When Sr2GaGeP (P2_1/m, no. 11) is calculated with HSE06+SOC, the zero-doping Seebeck coefficient at 300 K in the third most conductive principal direction is 9 uV/K and the zero-doping Seebeck coefficient at 600 K in the third most conductive principal direction is -4 uV/K. When CsKBiF6 (P-31c) is calculated with r2SCAN meta-GGA, the me* is 35.00 m0. We ran r²SCAN with HSE06 band edges on Fe_Al in delafossite AgAlO2 (R-3m, no. 166) (in equilibrium with the phases into which the crystal would decompose) and found that its defect formation energy E^f for a mid-gap Fermi level is 0.40 eV. We ran r²SCAN+rVV10 on SrSn3S4 (Pm, no. 6) and found that its vibrational Helmholtz free energy at 200 K is -1 meV/atom. When holes in TiRhBi (F-43m) is calculated with HSE06+SOC, the thermopower S with 1e+18 carriers/cm³ at 600 K is 681 uV/K, the thermopower S with 1e+19 carriers/cm³ at 600 K is 483 uV/K, the thermopower S with 1e+20 carriers/cm³ at 600 K is 289 uV/K and the thermopower S with 1e+21 carriers/cm³ at 600 K is 127 uV/K. When LaPt2Ga3 (Cmcm) is calculated with r2SCAN meta-GGA, the EFG asymmetry parameter η at the La site is 0.09, the electric field gradient Vzz at Pt is -6.54 ×10²¹ V/m² and the EFG asymmetry parameter η at the Pt site is 0.15. We ran r²SCAN+SOC on NaCa2VF8 (Cmmm, no. 65) and found that its magnetic anisotropy energy density is 0.0060 MJ/m³ and its MAE is 0.0065 meV per magnetic atom. We ran HSE06+SOC on electrons as charge carriers in Ba3AlSb3 (Cmce, no. 64) and found that its maximum S²σ/τ at 600 K for abs(S) ≥ 100 μV/K is 11 ×10¹⁰ W/(m K² s). When C2H6KN4O4P (Fdd2) is calculated with r²SCAN+rVV10, the one-dimensional rms displacement of K atoms at 0 K is 0.066 Å, the one-dimensional rms displacement of C atoms at 0 K is 0.058 Å, the one-dimensional rms displacement of P atoms at 0 K is 0.048 Å, the one-dimensional rms displacement of O atoms at 0 K is 0.069 Å, the one-dimensional rms displacement of N atoms at 0 K is 0.068 Å and the one-dimensional rms displacement of H atoms at 0 K is 0.133 Å. We ran r2SCAN meta-GGA on ScIr4CuGa2 (P4/mmm, no. 123) and found that its electric field gradient Vzz at Ir is -4.47 ×10²¹ V/m² and its EFG asymmetry parameter η at the Ir site is 0.55. We ran r²SCAN+SOC on FeAuZn6 (P4/mmm) and found that its orbital moment μL of Fe for spins parallel to the c axis is 0.050 μB and its orbital moment μL of Fe for spins parallel to the a axis is 0.056 μB. When Y2IrSb (Amm2) is calculated with r2SCAN meta-GGA, the electric field gradient Vzz at Ir is 24.7 ×10²¹ V/m², the EFG asymmetry parameter η at the Ir site is 0.23, the Ir NQCC (absolute value) is 487 MHz and the highest NQR transition frequency for Ir is 246 MHz. We ran r2SCAN meta-GGA on Vac_O^0 in ordered Hf0.5Ti0.5O2 (P1, no. 1) (site 1a at 0.26 0.57 0.16, O-rich) and found that its defect formation enthalpy ΔHf is 5.88 eV. When MgPd5Au2 (Pbam, no. 55) is calculated with r2SCAN meta-GGA, the electric field gradient Vzz at Au is -5.50 ×10²¹ V/m² and the EFG asymmetry parameter η at the Au site is 0.20. When Y6FeSn2 (P-62m, no. 189) is calculated with r²SCAN+SOC, the magnetic anisotropy energy density is -0.050 MJ/m³ and the MAE is -0.078 meV per magnetic atom. We ran r²SCAN+SOC on ScNiPt2 (P4/mmm, no. 123) and found that its orbital moment μL of Ni for spins parallel to the c axis is 0.029 μB, its orbital moment μL of Pt for spins parallel to the c axis is 0.030 μB and its orbital moment μL of Ni for spins parallel to the a axis is 0.010 μB. When C3H4EuN4O3 (P21/c) is calculated with r²SCAN+U, the Curie temperature (Tc) is 1.5 K, the molecular-field ordering temperature is 4.0 K, the paramagnetic Curie–Weiss temperature is 4.0 K, the bandwidth of the spin-wave dispersion is 0.56 meV, the magnon stiffness is 0.35 meV Å² and the exchange stiffness constant is 0.01 pJ/m. We ran HSE06+SOC on La6CrO12 (R-3, no. 148) (remark: The holes are so heavy that they may hop rather than move in bands, which the calculation assumes) and found that its intrinsic thermopower at 900 K with a scattering rate proportional to the density of states is 910 uV/K. When Tl2MnTe2 (Ibam, no. 72) is calculated with r2SCAN meta-GGA, the min. magnon speed is 2.0 km s⁻¹. We ran r²SCAN+rVV10 on I-42d CuAlS2(101) on I-42d ZnGeP2(101), fit 2 (remark: this method missed its lab check) and found that its valence band step from the substrate to the film is -0.33 eV and its conduction band step from the substrate to the film is 0.51 eV. When Ti vacancy in LiNbO3-type ZnTiO3 (R3c) (in the growth that favours it most) is calculated with r²SCAN with HSE06 band edges, the energy of formation for net charge +4 with the electron chemical potential at the VBM is 2.25 eV. We ran r2SCAN meta-GGA on CaIrAl4 (Pmma) and found that its Ir NQCC (absolute value) is 133 MHz and its highest NQR transition frequency for Ir is 69.9 MHz. We ran r²SCAN+U on NiGeO3 (Pmma, no. 51) and found that its paramagnetic Curie–Weiss temperature is -30 K. When Hf2Co3Ru (R-3m, no. 166) is calculated with r2SCAN meta-GGA, the elastic stiffness constant C14 is 27.0 GPa.